Na_{Ga} in corundum-type gallium oxide (N_defect = 1e20 cm^-3, charge state -2, free-carrier scattering omitted) was studied in PBEsol (partly with r²SCAN force constants) + T-matrix and Boltzmann transport (remark: the same calculation in r2SCAN missed its lab check on dopants that give free carriers; the defect's scattering is probably a little low), where its defect contribution to the mean phonon scattering rate at 1.5 THz equals 0.78 ns⁻¹, its defect contribution to the mean phonon scattering rate at 2 THz equals 2.2 ns⁻¹, its defect contribution to the mean phonon scattering rate at 3 THz equals 14 ns⁻¹, its defect contribution to the mean phonon scattering rate at 4 THz equals 47 ns⁻¹, its defect contribution to the mean phonon scattering rate at 6 THz equals 72 ns⁻¹ and its defect contribution to the mean phonon scattering rate at 8 THz equals 120 ns⁻¹. Within r²SCAN, a free-standing 1.84 nm thick (111) film of CoSi2 (Fm-3m) (18 atomic layers, both faces Si-terminated and cut 0.77 Å above the next Co layer, with 8.2 N atoms/nm² adsorbed in an ordered layer on the top face, 300 K, current along [10-1], by projection on atomic spheres) (remark: the adsorbed layer is unstable against desorbing as molecules) is found to have a G_layer/G_total (ballistic, layer 6 from the top, Si) of 1.5 %, a G_layer/G_total (ballistic, layer 7 from the top, Si) of 1.7 %, a G_layer/G_total (ballistic, layer 8 from the top, Co) of 12.3 %, a G_layer/G_total (ballistic, layer 9 from the top, Si) of 1.8 %, a G_layer/G_total (ballistic, layer 10 from the top, Si) of 1.6 % and a G_layer/G_total (ballistic, layer 11 from the top, Co) of 13.4 %. Within ωB97M-V/SMD//B3LYP-D4 with 12 explicit outer waters, the aqueous equilibrium [Au(NH3)2(H2O)2]³⁺ ⇌ [Au(NH3)2(OH)(H2O)]²⁺ + H⁺ (remark: this method missed its lab check; the method's mean absolute error on like measurements is 1.6 log units; a structure keeps a stray imaginary mode) is found to have a pK_a at 25 °C of -1.3 and a standard Gibbs energy of reaction (ΔrG°) at 25 °C of -7.6 kJ mol⁻¹. gaseous PtF6 was studied in ωB97M-V//PBE0-D3(BJ) (remark: spin-orbit coupling is treated only roughly), where its spin multiplicity of the ground state equals 3. Within r²SCAN+rVV10, the etch step Cl2(g) → 2 Cl (each on 3 Pd) (Cl2 breaking its Cl-Cl bond) on bare palladium (111) facet (1.05 nm² slab cell) (remark: not checked against measurements; r2SCAN+rVV10's magnetism here may be an artefact) is found to have an energy of reaction, separated reactants to product of -4.08 eV. An In atom (bonded to 5 O; to 6 O without the defect; 3.61 Å from the defect) at interstitial H (charge -1; as a hydroxyl; nearest metals Ga at 2.3 Å, Ga at 2.8 Å, In at 3.3 Å, In at 3.3 Å and In at 3.6 Å) in InGaZnO4 quenched into the amorphous state at 270 K ps⁻¹ was studied in HSE06 on r²SCAN geometries (remark: such values missed their lab check, which had only other elements; a learned potential made the glass; metals trap two of the electrons, and in HSE06 such forms are almost never as stable as charge +1), where its quadrupole coupling constant C_Q of ¹¹⁵In equals 239 MHz. Within transition-state theory on optB88-vdW//r²SCAN+rVV10, bis(ethylcyclopentadienyl)ruthenium adsorbed on a full inhibitor layer of benzotriazole (bound by benzotriazole + OH* → C6H4N3* + H2O; 2.1 per nm²) on amorphous SiO2 with 4.1 OH per 100 Å² of surface (in-plane cell area 1.45 nm²) (remark: not checked against measurements; one patch of a glass that a learned potential made; the slab has a lower form; with estimated vibrations) is found to have an Arrhenius activation energy for molecular desorption (250 °C) of 1.23 eV, a log10 of the first-order rate constant for molecular desorption in s⁻¹ at 150 °C of 3.6, a log10 of the first-order rate constant for molecular desorption in s⁻¹ at 250 °C of 6.4 and a log10 of the first-order rate constant for molecular desorption in s⁻¹ at 350 °C of 8.3. One HF molecule in amorphous SiO2 with one OH group to six Si (modelled as Si36O75H6) was studied in transition-state theory on r²SCAN+rVV10 (remark: not checked against measurements; the glass is a bond-switching model; may hold only below about 10^1 Pa; uncertain by an order of magnitude or more; a real film may be far more permeable; in some cells a lower path may be missing), where its decadic logarithm of the gas permeability coefficient in mol/(m s Pa), low-concentration limit, 25 °C, median of 5 model cells equals -15.4. gaseous LaCp2(NCO) was studied in PBE0-D3(BJ), where its magnitude of the dipole moment equals 4.32 D, its energy of the highest-lying occupied molecular orbital equals -6.82 eV, its calculated HOMO–LUMO gap equals 5.09 eV, its zero-point vibrational energy equals 470.8 kJ mol⁻¹, its standard molar entropy at 298 K equals 515 J/(mol K) and its ω of the strongest IR band (harmonic) equals 2298 1/cm. adsorbed AlCl2F on Al-terminated Al3Ta(110) was studied in detailed balance with unit sticking on optB88-vdW//rev-vdW-DF2 (remark: the same calculation in rev-vdW-DF2 missed its lab check on binding energies), where its log10 of the desorption rate constant in s⁻¹ at 200 °C equals -7.6, its log10 of the desorption rate constant in s⁻¹ at 300 °C equals -3.3 and its log10 of the desorption rate constant in s⁻¹ at 400 °C equals -0.3. the reaction [TaO(OH)3(H2O)2] + C6H6O2 ⇌ [Ta(C6H4O2)(OH)3(H2O)] + 2 H2O in aqueous solution (ligand, in any protonation state: catecholate) was studied in LC-ωPBE-D3(BJ)/SMD//B3LYP-D4 with no outer waters (remark: not checked against measurements, and ωB97M-V/SMD's mean absolute error on binding constants is 8.1 log units), where its log_10 K (25 °C) equals 9.3. Within HSE06 (relaxed in HSE06), two H trapped at one O vacancy in amorphous In–Ga–Zn–O with an In:Ga:Zn cation ratio of 5:1:6 (averaged over sites, EF = CBM, ½O2 and ½H2 references) (remark: a learned potential made the glass; not checked against measurements; some of its traps are shallow in r2SCAN, and may ionise in a larger cell) is found to have an energy of formation for charge state 0 of 3.36 eV.